First-principles data

Pt2SSe3, neutral S-on-Pt antisite (next to 1 S and 5 Se) in a sheet, 24-atom cell
functional: HSE06
remark: doubtful
IP: 5.75 eV

(110)-oriented α-NaVO3 surface, slab thickness = 13.8 Å
functional: SOGGA
IP: 6.80 eV

ZrSnSSe3 [Pm], sheet, 2 layers
functional: MS0
remark: doubtful
IP: 6.21 eV

(100)-oriented ordered Cd0.5Zn0.5O surface [Pna2_1, No. 33], slab thickness = 11.8 Å
functional: vdW-DF-cx
IP: 5.48 eV

(110)-oriented Bi2OSF2 surface [Pmc2_1, No. 26], slab thickness = 10.3 Å
functional: LDA
IP: 6.85 eV

scandium aluminum oxide (ScAlO3), (010)-cut slab, around 8 Å in thickness, indices relative to the ordered structure's axes, outermost Sc exchanged for Ga
functional: LDA
IP: 6.68 eV

(11-20)-oriented CaAlAsO surface [P6_3mc, No. 186], slab thickness = 9.7 Å
functional: HSE06
IP: 5.09 eV

CaAuAs [P63mc], (11-20) surface, 11.0 Å film
functional: PBEsol
IP: 4.05 eV

platinum sulfide (PtS2) [Fd-3m, No. 227], (001) face, slab thickness = 10.0 Å
functional: PBEsol
IP: 5.68 eV

lutetium bismuth oxide (LuBiO4) [P2/c, No. 13], (001) face, slab thickness = 5.4 Å
functional: PBEsol
IP: 7.24 eV

Hf3S5Te [P31m, No. 157], atomically thin sheet, 1-layer
functional: HSE12
IP: 6.56 eV

magnesium lanthanum hafnium oxide (MgLa2HfO6) [R-3, No. 148], (11-20) face, slab thickness = 5.7 Å
functional: PBEsol
IP: 5.56 eV

(100)-oriented ordered Cd0.2Hg0.4Zn0.4Se surface [I-4m2, No. 119], slab thickness = 8.3 Å
functional: r2SCAN
IP: 5.64 eV

gold bismuth oxide (AuBiO2), (001)-cut slab, around 12 Å in thickness, indices relative to the ordered structure's axes, outermost Bi exchanged for As
functional: r2SCAN
IP: 5.67 eV

ordered In0.875Ga0.125Se, atomically thin sheet
functional: HSE06
remark: doubtful
IP: 6.48 eV

silver selenide (Ag2Se) [Pnma, No. 62], (010) face, slab thickness = 4.8 Å
functional: HLE16
IP: 6.95 eV

SnTeS4, bismuth on the tin site (Bi_Sn) in a sheet, substituted fraction x = 1/12
functional: HISS
IP: 6.59 eV

Hf2SnS5Se [Cm, No. 8], atomically thin sheet, 2-layer stack
functional: HSE06+D3(BJ)
remark: doubtful
IP: 6.88 eV

(100)-oriented CdSbSe2I surface [C2/m, No. 12], slab thickness = 13.5 Å
functional: r2SCAN
IP: 5.53 eV

lanthanum nickel ruthenium oxide (La2NiRuO6) [P2_1/c, No. 14], (010) face, slab thickness = 8.5 Å
functional: HSE06
IP: 5.27 eV

(11-20)-oriented BaSrSbI surface [R3m, No. 160], slab thickness = 4.9 Å
functional: PBEsol
IP: 3.62 eV

(11-20)-oriented MgCN2 surface [R-3m, No. 166], slab thickness = 9.8 Å
functional: SCAN
IP: 5.68 eV

AuPS2 [Pm, No. 6], atomically thin sheet, 3-layer stack
functional: r2SCAN+D3(BJ)
remark: doubtful
IP: 4.73 eV

thallium iodide (TlI3) [Pnma, No. 62], (001) face, slab thickness = 9.6 Å
functional: optPBE-vdW
IP: 6.31 eV